DFT results

- initially bare diamond(100), with symmetric dimers (2×1), after adsorbing 7.9 O per nm², 1.01 nm² cell: r²SCAN+rVV10 (remark: a rebuilt layer, which a real surface needn't reach; from a provisional projection; r2SCAN+rVV10's magnetism here may be an artefact) ⟨ICOHP⟩ of O–C bonds, added O bound to 2 C -10.14 eV, avg. O-C bond order from ICOBI, added O on 2 C 0.91